Simulation summary

compound; symmetry; case; method; remark; result
HfSSe; P3m1; -; PBE+D3(BJ); -; computed energy gap 0.54 eV
Ir3Pt(0001) slab; No. 194; 4.5 Å thick layer; LDA; -; density of states N(E) averaged over approximately E_F ± 0.2 eV 1.314 states/eV per atom
ordered Cd0.5Zn0.5S; No. 156; neutral cadmium-site vacancy (V_Cd) (site 3 of 4), 48-atom supercell; GGA-PBE; doubtful: the moment doesn't fit the electron count, so bands are partly filled on this k-mesh; "net spin magnetisation per cell 1.554 μB; largest on-site spin moment 0.216 μB"
InGaO3(0001) slab; No. 148; 18.8 Å thick layer; GGA-PBEsol; -; surface formation energy 1.18 J m⁻²
HfW; Cmmm; (100) surface, 6.7 Å film; LDA; doubtful: it includes the strain energy of another functional's geometry; surface formation energy 2.70 J m⁻²
Hf2Zr2CN3; R3m; S substituting for N (next to 6 Zr), 1 in 12; r²SCAN; -; density of states N(E) averaged over approximately E_F ± 0.4 eV 0.249 states/eV per atom
CoNiSi4; No. 141; -; GGA-PBE; -; computed energy gap 0.00 eV
ordered Mg0.4Zn0.6S0.6Se0.4; No. 160; -; SevenNet-0 (machine-learned potential); -; C44 20.00 GPa
CsRb3Au4; P4/mmm; -; GGA-PBE; -; "G_VRH 7.05 GPa; aggregate Young's modulus Y (VRH) 17.55 GPa; C11 20.79 GPa; C12 7.07 GPa"
Sc2InAlO6; R3; Pb substituting for Al, 1 in 4; HSE; doubtful; computed widest band gap in the vicinity of the Fermi level 2.100 eV
YSc2InN4; No. 10; -; HSE; -; computed energy gap 1.87 eV
rhombohedral vanadium trioxide(0001) slab; -; 4.7 Å thick layer; GGA-PBEsol; -; "avg. NN distance r_NN 1.816 Å; separation of the film's two opposite outermost atomic planes 3.640 Å; minimum interatomic distance 1.782 Å"